Calculated properties

crystal; symmetry; functional; result; experiment
La-Ni-Ru-Al compound La3Ni2RuAl3; P-62m, no. 189; r2SCAN meta-GGA; "density 6.49 g/cm³; energy above competing phases 74 meV/atom; cohesive energy 4.72 eV/atom; states at Fermi level 0.73 per eV per atom"; -
CH4S6; R3, no. 146; r2SCAN+rVV10; "density 1.75 g/cm³; energy above competing phases 21 meV/atom; cohesive energy 3.32 eV/atom"; -
MgFe2O4 (magnesium ferrite); R-3m, no. 166; r2SCAN+U+rVV10; density 4.26 g/cm³; MgFe2O4 (spinel, Fd-3m): density 4.52 g/cm³ (given as specific gravity)
anti-K2NiF4-type Sr4Sb2O; -; r2SCAN+rVV10; "density 4.78 g/cm³; energy above competing phases -77 meV/atom; cohesive energy 4.15 eV/atom"; -
Ca2MnTiO6; P21/c; r2SCAN meta-GGA; "density 4.33 g/cm³; energy above competing phases -11 meV/atom; cohesive energy 5.96 eV/atom"; -
B3AsO6; P212121; r2SCAN meta-GGA; "density 2.47 g/cm³; cohesive energy 6.05 eV/atom"; -
lanthanum tantalum nickel silicide (LaTaNi2Si2); P63/mmc, no. 194; r2SCAN meta-GGA; "density 8.09 g/cm³; energy above competing phases 6 meV/atom; cohesive energy 5.82 eV/atom; states at Fermi level 0.33 per eV per atom"; -
Hg2In30O46(O2); P1; r2SCAN meta-GGA; "density 7.23 g/cm³; energy above competing phases 45 meV/atom; cohesive energy 4.33 eV/atom"; -
strontium niobium oxide (Sr5Nb2O10); C2, no. 5; r2SCAN meta-GGA; "density 5.19 g/cm³; energy above competing phases 30 meV/atom; cohesive energy 6.09 eV/atom"; -
magnesium hafnium telluride (Mg2HfTe4); Cmmm, no. 65; r2SCAN+rVV10; "density 6.03 g/cm³; energy above competing phases 54 meV/atom; cohesive energy 3.86 eV/atom"; -
Ir-Ga compound Ir15Ga16; R-3m, no. 166; r2SCAN meta-GGA; "density 15.14 g/cm³; energy above competing phases 6 meV/atom; cohesive energy 5.36 eV/atom; states at Fermi level 0.20 per eV per atom"; -
Hf-Os-Pd compound Hf3Os2Pd2; I4/mmm, no. 139; r2SCAN meta-GGA; "density 15.81 g/cm³; energy above competing phases 13 meV/atom; cohesive energy 7.00 eV/atom; states at Fermi level 0.26 per eV per atom"; -
Pt2NiGa; Fmmm; r2SCAN meta-GGA; "density 15.70 g/cm³; energy above competing phases -26 meV/atom; cohesive energy 5.18 eV/atom; states at Fermi level 0.51 per eV per atom"; -
yttrium hafnium oxide (Y2HfO5); Pnma, no. 62; r2SCAN meta-GGA; "density 6.61 g/cm³; energy above competing phases 33 meV/atom; cohesive energy 7.44 eV/atom"; -
K2SeS4; C2, no. 5; r2SCAN+rVV10; "density 2.15 g/cm³; energy above competing phases 67 meV/atom; cohesive energy 3.06 eV/atom"; -
magnesium cadmium sulfide (Mg2CdS3); Fdd2, no. 43; r2SCAN meta-GGA; "density 3.03 g/cm³; energy above competing phases 21 meV/atom; cohesive energy 3.59 eV/atom"; -
cadmium titanium oxide (CdTi2O5); Cmcm, no. 63; r2SCAN meta-GGA; "density 4.81 g/cm³; energy above competing phases 50 meV/atom; cohesive energy 5.87 eV/atom"; -
niobium boride (NbB3); C2/c, no. 15; r2SCAN meta-GGA; "density 6.01 g/cm³; energy above competing phases 95 meV/atom; cohesive energy 6.74 eV/atom; states at Fermi level 0.22 per eV per atom"; -
Bi4Si3S12; I-43d, no. 220; r2SCAN+rVV10; "density 4.65 g/cm³; energy above competing phases 137 meV/atom; cohesive energy 3.68 eV/atom"; -
NASICON-type NaTi2As3O12; -; r2SCAN meta-GGA; "density 3.52 g/cm³; energy above competing phases -12 meV/atom; cohesive energy 5.05 eV/atom"; -
Heusler GaTaCo2; -; r2SCAN meta-GGA; "density 11.85 g/cm³; energy above competing phases -111 meV/atom; cohesive energy 5.43 eV/atom; states at Fermi level 0.18 per eV per atom"; -
Cs27Ga11Te10; P3; r2SCAN meta-GGA; "density 4.07 g/cm³; energy above competing phases 24 meV/atom; cohesive energy 2.34 eV/atom"; -
Th3GdLaCa3Br24; Pm, no. 6; r2SCAN+rVV10; "density 5.34 g/cm³; energy above competing phases 32 meV/atom; cohesive energy 4.25 eV/atom"; -
NbZr2Hf2C4N; R-3m, no. 166; r2SCAN meta-GGA; "density 9.41 g/cm³; energy above competing phases 4 meV/atom; cohesive energy 7.76 eV/atom; states at Fermi level 0.22 per eV per atom"; -